First-principles data

Compound & Symmetry & Case & Theory & Remark & Result \\
\hline
trigonal Pd3Au7 & P3 & (0001) slab, slab: large & DFT (r2SCAN) & - & oxygen adsorption energy calculated with the r²SCAN functional 2.46 eV; ΔE_ads(OOH) at the r²SCAN level 4.29 eV; r2SCAN adsorption energy of O relative to that of OOH -1.83 eV \\
tetragonal LiGdAg8Hg14B8Se32 & P-4 & - & r2SCAN+rVV10 & the magnetic order is undecided & magnetic moment 0.11 μB/atom \\